DFT results

FeCdO2 (Pmmm) was studied in PBE, where its heat of formation equals -0.78 eV atom⁻¹.

SnGeO2 (P4/nmm) was studied in LDA, where its heat of formation equals -1.43 eV atom⁻¹.

GaCuSiO4 (C2/m) was studied in r2SCAN, where its heat of formation equals -1.88 eV atom⁻¹.

Within SCAN, PdBi (P6_3/mmc) (remark: doubtful: it includes the strain energy of another functional's geometry) is found to have a heat of formation of -0.29 eV atom⁻¹.